Crystal  Symmetry  Functional  Remark  Longitudinal acoustic velocity (polycrystalline average) [km s⁻¹]  v_t (polycrystal) [km s⁻¹]  Debye temperature (elastic) [K]  experimental value
beta-mercury(II) sulfide  -  DFT-r2SCAN  -  3.262  1.403  159.0  HgS (cinnabar, P3121): longitudinal speed of sound 2.4 km/s, transverse speed of sound 1.27 km/s; HgS (phase not stated): Debye temperature 152 K (calorimetric, extrapolated to 0 K)
K2VNbO6  Fm-3m  MACE-MPA-0 (machine-learned potential)  -  8.502  4.966  709.2  -
lithium borofluoride (LiBF4)  P-43m  PET-MAD-S 1.6 (machine-learned potential)  -  5.250  2.862  444.4  -
dipotassium hexaiodorhenate (K2ReI6)  Fm-3m  DFT-PBE  not the ground state  1.792  0.924  88.37  -